Calculated properties

formula, system, functional, remark, result
wet-chemical Si-H bond oxidation by aqueous H2O2 in a Si(SiH3)3-H cluster representing silicon, "one-step oxidation at an etchant concentration of 1 mol/L, without further explicit waters", r²SCAN-D4/SMD//B3LYP-D4, "this method missed its lab check; the change with temperature is unreliable; a closed shell was kept, though an open one is lower; B3LYP-D4 and ωB97M-V disagree, so the saddle may be misplaced", log10 of the per-bond transition state theory rate in s⁻¹ at 80 °C in 1 M etchant -2.8
aqueous cleavage of the Si-O bond of Si(C6H5)(OH)2-OSiH3 (a cluster model of a low-k film or a silane's monolayer) by H3PO4, "microsolvated by 3 extra waters, 1 mol/L etchant, associative route", r²SCAN-D4/SMD//B3LYP-D4, this method missed its lab check; the change with temperature is unreliable, log10 of the per-bond transition state theory rate in s⁻¹ at 80 °C in 1 M etchant 1.4; log10 of the per-bond transition state theory rate in s⁻¹ at 160 °C in 1 M etchant 1.7
W–O bond cleavage in WO2(OH)-OWO2OH (a cluster model of WO3) by HF in aqueous solution, "6 extra explicit H2O, [etchant] = 1 M, incoming ligand coordinates to the metal first", LC-ωPBE-D3(BJ)/SMD//B3LYP-D4, "this method missed its lab check; the change with temperature is unreliable; the metal has fewer neighbors than in many solids, so may react far more easily than its film; the metal may hold too few waters; ωB97M-V's barriers on metals are below measured ones; forms with a further bridge, which can be much lower, were left out", log10 of the per-bond transition state theory rate in s⁻¹ at 80 °C in 1 M etchant 3.6
"acidic Si–O hydrolysis (cluster: Si(OSiH3)F2-OSiH3, model for: SiO2, etchant: aq. H3O⁺)", "microsolvated by 6 extra waters, 1 mol/L etchant, associative route", PBE0-D3(BJ)/SMD//B3LYP-D4, "this method missed its lab check; the change with temperature is unreliable; probably too high, as the hydronium must stay beside the bond", log10 of the per-bond transition state theory rate in s⁻¹ at 80 °C in 1 M etchant 1.8; log10 of the per-bond transition state theory rate in s⁻¹ at 160 °C in 1 M etchant 1.9
aqueous scission of the germanium–silicon bond in GeH(SiH3)(OH)-SiH3 (a molecular model for SiGe) by HF in the presence of H3O⁺, "3 additional explicit water molecules, 1 M preassociated etchant, direct pathway without adduct formation", LC-ωPBE-D3(BJ)/SMD//B3LYP-D4, this method missed its lab check; the change with temperature is unreliable; ωB97M-V's barriers for Ge and SiGe are far above those from measured etch rates, common logarithm of the transition-state theory (TST) rate per bond per second with 1 molar pre-associated etchant at 80 °C -12.9
the aqueous cleavage of the In-Sb bond of In(OH)2(H2O)-SbH2 (a cluster model of InSb) by acid hydrolysis with H3O⁺, "3 further explicit waters, etchant at 1 mol/L, hydrolysis", PBE0-D3(BJ)/SMD//B3LYP-D4, "this method missed its lab check; the change with temperature is unreliable; the metal has fewer neighbors than in many solids, so may react far more easily than its film; the metal may hold too few waters; ωB97M-V's barriers on metals are below measured ones", log10 of the per-bond transition state theory rate in s⁻¹ at 160 °C in 1 M etchant -2.4
the aqueous cleavage of the Si-O bond of Si(CF3)(OH)2-OSiH3 (a cluster model of a low-k film or a silane's monolayer) by H3PO4, "3 further explicit waters, etchant at 1 mol/L, associative path", ωB97M-V/C-PCM//B3LYP-D4, this method missed its lab check; the change with temperature is unreliable, log10 of the per-bond transition state theory rate in s⁻¹ at 80 °C in 1 M etchant 3.7; log10 of the per-bond transition state theory rate in s⁻¹ at 160 °C in 1 M etchant 3.3
the aqueous cleavage of the Si-O bond of SiH2(GeH3)-OH (a cluster model of SiGe) by HF with H3O⁺, "3 further explicit waters, etchant at 1 mol/L, its parts already together, associative path", PBE0-D3(BJ)/SMD//B3LYP-D4, this method missed its lab check; the change with temperature is unreliable, common logarithm of the transition-state theory (TST) rate per bond per second with 1 molar pre-associated etchant at 80 °C 4.5
aqueous HCl etching of the Ge-O bond in a Ge(GeH3)2(OH)-OGeH3 cluster modelling native germanium oxide, "reactants plus 3 explicit H2O, preformed etchant complex conc. 1 M, associative mechanism", r²SCAN-D4/SMD//B3LYP-D4, this method missed its lab check; the change with temperature is unreliable, common logarithm of the transition-state theory (TST) rate per bond per second with 1 molar pre-associated etchant at 80 °C 8.3
reaction of Si(OH)3-OH with the HF2⁻ ion in water that breaks the Si-O bond, "microsolvated by 6 extra waters, 1 mol/L etchant, associative route", ωB97M-V/C-PCM//B3LYP-D4, this method missed its lab check; the change with temperature is unreliable, log10 of the per-bond transition state theory rate in s⁻¹ at 80 °C in 1 M etchant 3.2
aqueous SiF3-SiH3 + H2O reaction assisted by H3PO4 (Si–Si cleavage in a cluster model of silicon), "microsolvated by 3 extra waters, 1 mol/L etchant, associative route", LC-ωPBE-D3(BJ)/SMD//B3LYP-D4, this method missed its lab check; the change with temperature is unreliable, log10 of the per-bond transition state theory rate in s⁻¹ at 80 °C in 1 M etchant -8.1; log10 of the per-bond transition state theory rate in s⁻¹ at 160 °C in 1 M etchant -6.2
Si–Br bond scission by HF2⁻(aq) in the Si(SiH3)3–Br cluster representing a halogen-etched Si surface, "microsolvated by 6 extra waters, 1 mol/L etchant, associative route", PBE0-D3(BJ)/SMD//B3LYP-D4, this method missed its lab check; the change with temperature is unreliable, log10 of the per-bond transition state theory rate in s⁻¹ at 80 °C in 1 M etchant 6.8
Zr–O bond cleavage in Zr(OH)F2-OZr(OH)3 (a cluster model of ZrO2) by HCl in aqueous solution, "3 extra explicit H2O, [preassociated etchant] = 1 M, via initial coordination of the entering group to the metal", ωB97M-V/C-PCM//B3LYP-D4, "this method missed its lab check; the change with temperature is unreliable; the metal has fewer neighbors than in many solids, so may react far more easily than its film; the metal may hold too few waters; ωB97M-V's barriers on metals are below measured ones; forms with a further bridge, which can be much lower, were left out", common logarithm of the transition-state theory (TST) rate per bond per second with 1 molar pre-associated etchant at 80 °C 3.7
Si–Si bond cleavage in the silicon cluster model Si(SiH3)F2-SiH3 by HF2⁻ in the presence of NH4⁺ in aqueous solution, "reactants plus 3 explicit H2O, preformed etchant complex conc. 1 M, associative mechanism", r²SCAN-D4/SMD//B3LYP-D4, "this method missed its lab check; the change with temperature is unreliable; rough, as its top isn't a saddle; B3LYP-D4 and ωB97M-V disagree, so the saddle may be misplaced", common logarithm of the transition-state theory (TST) rate per bond per second with 1 molar pre-associated etchant at 80 °C 2.0
"wet HF etching of the Si–O bond in Si(CH3)2–O of the cyclic organosilicate low-k model Si(CH3)2O(SiH2O), aqueous", "microsolvated by 3 extra waters, 1 mol/L etchant, associative route", DLPNO-CCSD(T)/CBS//B3LYP-D4 plus ωB97M-V/SMD solvation, this method missed its lab check; the change with temperature is unreliable; a structure keeps a stray imaginary mode, log10 of the per-bond transition state theory rate in s⁻¹ at 80 °C in 1 M etchant 5.1
Si–N bond cleavage by aqueous HF2⁻ in the silicon nitride cluster model Si(NHSiH3)(OH)2-NHSiH3, "microsolvated by 3 extra waters, 1 mol/L etchant, associative route", PBE0-D3(BJ)/SMD//B3LYP-D4, this method missed its lab check; the change with temperature is unreliable; ωB97M-V's Si-N barriers are far below those from measured etch rates, log10 of the per-bond transition state theory rate in s⁻¹ at 80 °C in 1 M etchant 2.9